Simulation summary

| Compound | Symmetry | Case | Functional | Result |
|---|---|---|---|---|
| SrCoSn₂Ge | I4mm | - | r2SCAN meta-GGA | density 6.772 g/cm³; mean distance to the nearest neighbour 2.569 Å; lattice constant a 4.590 Å; lattice constant c 10.63 Å; mean distance from the Co site to its 5 nearest neighbours 2.471 Å |
| SrCoPdO₆ | P312 | - | r2SCAN meta-GGA | density 4.933 g/cm³; mean distance to the nearest neighbour 1.921 Å; lattice constant a 5.024 Å; lattice constant c 5.374 Å; mean distance from the Co site to its 6 nearest neighbours 1.832 Å |
| Sc₆Sb₄SeS | C2 | - | r2SCAN meta-GGA | density 5.131 g/cm³; mean distance to the nearest neighbour 2.792 Å; lattice constant a 7.036 Å; lattice constant b 12.12 Å; lattice constant c 6.978 Å; β of the conventional cell 109.3 ° |
| PtAl₂SnO₆ | R3 | - | r2SCAN meta-GGA | density 7.413 g/cm³; mean distance to the nearest neighbour 1.928 Å; lattice constant a 5.139 Å; lattice constant c 13.63 Å; mean distance from the Al site to its 6 nearest neighbours 1.963 Å |
| CaGeS₂O₈ | R3̄m | - | HSE06 hybrid DFT | density 3.383 g/cm³; mean distance to the nearest neighbour 1.612 Å; lattice constant a 5.520 Å; lattice constant c 17.01 Å; mean distance from the Ca site to its 14 nearest neighbours 2.976 Å |
| K3Rb3H4Cl2 | C2 | - | HSE06 hybrid DFT | density 2.155 g/cm³; mean distance to the nearest neighbour 2.965 Å; lattice constant a 7.518 Å; lattice constant b 13.02 Å; lattice constant c 7.515 Å; β of the conventional cell 109.9 ° |
| A15 Ti₃Ir | - | +2% [001] uniaxial strain | r2SCAN meta-GGA | density 8.923 g/cm³; mean distance to the nearest neighbour 2.564 Å; shortest distance from Ti to its first shell of neighbours 2.469 Å; longest distance from Ti to its first shell of neighbours 3.094 Å; mean transverse strain -0.871 % |
| Hf2CrIr | P4/mmm | - | r2SCAN meta-GGA | density 14.67 g/cm³; mean distance to the nearest neighbour 2.801 Å; lattice constant a 3.236 Å; lattice constant c 6.501 Å; mean distance from the Ir site to its 14 nearest neighbours 2.999 Å |